Calculated properties

Calculations on NiRhIr (space group Imm2) with DFT (r2SCAN) yield an elastic constant C44 of 174 GPa, an elastic constant C55 of 105 GPa and an elastic constant C66 of 193 GPa.

Calculations on NaZnF3 (space group Pnma) with r2SCAN shifted to the HSE06 gap yield a photon energy hν at the 1 per micron onset of direct absorption of 8.08 eV, a calculated blueshift of the absorption onset from the bandgap of 1.69 eV, a photon energy hν at the 10 per micron onset of direct absorption of 8.37 eV, an absorption coefficient at 589 nm from direct transitions of 0.00 per μm and a maximum theoretical PV efficiency for a 0.5-micrometer-thick absorber (direct absorption only) of 0.0 %.

With r2SCAN shifted to the HSE06 gap, we obtain for CsSrIrH6 (space group P312) a photon energy hν at the 1 per micron onset of direct absorption of 4.16 eV, a calculated blueshift of the absorption onset from the bandgap of 0.42 eV, a photon energy hν at the 10 per micron onset of direct absorption of 4.98 eV, an absorption coefficient at 589 nm from direct transitions of 0.00 per μm and a maximum theoretical PV efficiency for a 0.5-micrometer-thick absorber (direct absorption only) of 0.1 %.

With r2SCAN + spin-orbit coupling, we obtain for Rb5LaO4 (space group Pmmn) a spin-orbit-induced spin splitting in the valence band of 0.00 meV, a linear-in-k valence-band spin-splitting parameter of 0.00 eV Å, a conduction-band spin splitting Δ_c of 0.00 meV and a CB spin-splitting coefficient α of 0.00 eV Å.